Simulation summary

According to r2SCAN+rVV10, perovskite KTaO$_{3}$ with 1 Ta replaced by Nb in a supercell of 8 formula units (under stress-free conditions) (remark: not checked against measurements) has an energy relative to 0.875 perovskite KTaO3 + 0.125 perovskite KNbO3 of 4.4 meV per formula unit.